{"compound": "corundum (Al2O3)", "system": "Ge–vacancy complex (GeAl–VAl), charge 0, spin 1, about C1 symmetry, nucleus: O with 4 Al at 1.86 to 2.04 Å, 2.3 Å from the atom with the most spin, mean of 2 alike", "method": "DD-PBE0 on HSE06 geometries", "remark": "the ground state is unsure", "isotropic hyperfine interaction with the oxygen-17 nucleus [MHz]": -16.8, "anisotropic part b of the ¹⁷O hyperfine interaction (A∥ = a_iso + 2b) [MHz]": -10.4, "¹⁷O quadrupolar coupling constant CQ [MHz]": 3.17, "net spin within the atom's Voronoi cell [electrons]": 0.117}
{"compound": "α-quartz SiO2", "system": "F–Sn complex (FO–SnSi), charge 0, spin 1/2, about C1 symmetry, nucleus: O with 1 Si at 1.61 Å and 1 Sn at 1.96 Å, 1.96 Å from the atom with the most spin", "method": "r2SCAN on HSE06 geometries", "remark": "in a test radical the isotropic part was over 25% off the all-electron value", "isotropic hyperfine interaction with the oxygen-17 nucleus [MHz]": -53.8, "anisotropic part b of the ¹⁷O hyperfine interaction (A∥ = a_iso + 2b) [MHz]": -19.8}
{"compound": "m-HfO2", "system": "Zr replacing Hf (ZrHf), charge -1, spin 1/2, about C1 symmetry, nucleus: O with 3 Hf at 2.12 to 2.24 Å and 1 Zr at 2.25 Å, 2.25 Å from the atom with the most spin", "method": "r2SCAN on HSE06 geometries", "remark": "in a test radical the isotropic part was over 25% off the all-electron value", "isotropic hyperfine interaction with the oxygen-17 nucleus [MHz]": -3.72, "anisotropic part b of the ¹⁷O hyperfine interaction (A∥ = a_iso + 2b) [MHz]": -5.50}
{"compound": "bixbyite In2O3", "space_group": "No. 206", "system": "In vacancy (VIn), charge 0, spin 1/2, on the In site with 6 O at a mean 2.19 Å, about C2 symmetry, nucleus: O with 1 O at 1.31 Å and 1 In at 2.47 Å, with the most spin, mean of 2 alike", "method": "PBEsol on HSE06 geometries", "isotropic hyperfine interaction with the oxygen-17 nucleus [MHz]": -24.1, "anisotropic part b of the ¹⁷O hyperfine interaction (A∥ = a_iso + 2b) [MHz]": -75.1, "net spin within the atom's Voronoi cell [electrons]": 0.447}
{"compound": "InGaZnO4", "space_group": "P2/m", "system": "Fe on Ga's site, Ga and Zn ordered in rows, charge 0, spin 5/2, about Cs symmetry, nucleus: O with 1 Fe at 1.89 Å, 2 Zn at 1.97 Å and 1 Ga at 2.17 Å, 1.89 Å from the atom with the most spin", "method": "r2SCAN on HSE06 geometries", "remark": "in a test radical the isotropic part was over 25% off the all-electron value", "isotropic hyperfine interaction with the oxygen-17 nucleus [MHz]": -15.1, "anisotropic part b of the ¹⁷O hyperfine interaction (A∥ = a_iso + 2b) [MHz]": -2.60}
{"compound": "wurtzite ZnO", "space_group": "No. 186", "system": "As replacing O (AsO), charge +1, spin 1, about C1 symmetry, nucleus: O with 4 Zn at 1.94 to 2.00 Å, 3.2 Å from the atom with the most spin", "method": "DD-PBE0 on HSE06 geometries", "isotropic hyperfine interaction with the oxygen-17 nucleus [MHz]": -13.3, "anisotropic part b of the ¹⁷O hyperfine interaction (A∥ = a_iso + 2b) [MHz]": -5.95, "¹⁷O quadrupolar coupling constant CQ [MHz]": -1.17, "net spin within the atom's Voronoi cell [electrons]": 0.074}
{"compound": "3C-SiC", "space_group": "No. 216", "system": "O–vacancy complex (OC–VSi), 3C polytype, charge -1, spin 1/2, about Cs symmetry, nucleus: O with 3 Si at 1.83 Å, part of the defect, 3.5 Å from the atom with the most spin", "method": "hybrid DFT (HSE06)", "isotropic hyperfine interaction with the oxygen-17 nucleus [MHz]": 2.79, "anisotropic part b of the ¹⁷O hyperfine interaction (A∥ = a_iso + 2b) [MHz]": -0.30, "¹⁷O quadrupolar coupling constant CQ [MHz]": 7.26, "asymmetry of the EFG tensor": 0.01, "net spin within the atom's Voronoi cell [electrons]": 0.001}
{"compound": "sinoite (Si2N2O)", "system": "O-on-N antisite defect (ON), charge 0, spin 1/2, about C1 symmetry, nucleus: O with 2 Si at 1.62 Å, 3.48 Å from the atom with the most spin", "method": "DD-PBE0 on HSE06 geometries", "remark": "this charge is never the stable one", "isotropic hyperfine interaction with the oxygen-17 nucleus [MHz]": -7.29, "anisotropic part b of the ¹⁷O hyperfine interaction (A∥ = a_iso + 2b) [MHz]": -1.47, "¹⁷O quadrupolar coupling constant CQ [MHz]": -5.49, "net spin within the atom's Voronoi cell [electrons]": 0.036}